Computed values

compound	space group	case	functional	remark	result
HfRh3B	Pm-3m, No. 221	neutral missing B atom, simulation box of 35 atoms	SCAN+rVV10	doubtful	total magnetization of the cell 0.484 μB; largest single-site spin moment (m_max) 0.035 μB
KYRuH6	F-43m, No. 216	Sr substituting for K, sublattice concentration 1/8	HSE06 hybrid DFT	doubtful	total magnetization of the cell 0.250 μB; largest single-site spin moment (m_max) 0.017 μB
hexagonal HgO	-	Ni substituting for Hg, sublattice concentration 1/12	TM	-	total magnetization of the cell 2 μB; largest single-site spin moment (m_max) 1.574 μB
Sc3MnAl3Si2	P31m, No. 157	neutral missing Sc atom, simulation box of 27 atoms	GAM	not the ground state; doubtful	total magnetization of the cell 8.361 μB
In3AlAs4	Amm2	neutral As vacancy (next to 2 Al and 2 In), 32-atom cell	DFT-LDA	doubtful	total magnetization of the cell 0.001 μB; largest single-site spin moment (m_max) 0.000 μB
delta-SrSiO3	-	Cr substituting for Si (site 3 of 3), sublattice concentration 1/6	r2SCAN+rVV10	-	total magnetization of the cell 2 μB; largest single-site spin moment (m_max) 1.549 μB
hcp Co	-	substitutional Be impurity, sublattice concentration 1/36	r2SCAN+rVV10	doubtful	total magnetization of the cell 60.45 μB
Ti2AgAl3	R-3m, No. 166	neutral He interstitial, simulation box of 24 atoms	optB86b-vdW	doubtful	total magnetization of the cell 1.325 μB; largest single-site spin moment (m_max) 0.183 μB
Rb2ZnPo2	Ibam, No. 72	Ga substituting for Zn, sublattice concentration 1/6	optB88-vdW	doubtful: the moment doesn't fit the electron count, so bands are partly filled on this k-mesh	total magnetization of the cell 0.889 μB; largest single-site spin moment (m_max) 0.154 μB
K2NiF4-type Ba2SnO4	-	Rb substituting for Ba, sublattice concentration 1/10	r2SCAN meta-GGA	-	total magnetization of the cell 1 μB; largest single-site spin moment (m_max) 0.121 μB
Sc6ZnGeN8	P-42m, No. 111	C substituting for N (next to 1 Ge and 3 Sc), sublattice concentration 1/16	r2SCAN+D3(BJ)	-	total magnetization of the cell 1 μB; largest single-site spin moment (m_max) 0.496 μB
Sc3AlO6	R-3, No. 148	Br substituting for O (site 2 of 2), sublattice concentration 1/24	DFT-LDA	-	total magnetization of the cell 1 μB; largest single-site spin moment (m_max) 0.274 μB
K2RuBr6	C2/m, No. 12	neutral missing K atom, simulation box of 36 atoms	r2SCAN meta-GGA	-	total magnetization of the cell 9 μB; largest single-site spin moment (m_max) 1.648 μB
In4Al3Sb7	Cm	neutral In vacancy (site 1 of 4), 42-atom cell	HSE06 hybrid DFT	doubtful	total magnetization of the cell 1 μB
HfNbMnCo	F-43m	neutral O interstitial, 32-atom cell	HSE06 hybrid DFT	-	total magnetization of the cell 10.42 μB; largest single-site spin moment (m_max) 1.716 μB
In2Si2O7	Fd-3m, No. 227	Hg substituting for In, sublattice concentration 1/8	GGA-PBEsol	-	total magnetization of the cell 0.996 μB; largest single-site spin moment (m_max) 0.098 μB